(20-23) CuBaSi surface in P63/mmc | r2SCAN+rVV10 | WF 2.49 eV
(001) ScNiBa3GeO4 surface in P4/nmm, NSP calculation | r2SCAN+rVV10 | WF 1.22 eV
SrIrIn4 in Pmma, (101) surface | DFT-r2SCAN | WF 3.54 eV
(110) V4SiSb2 surface in I4/mcm | DFT-r2SCAN | WF 5.02 eV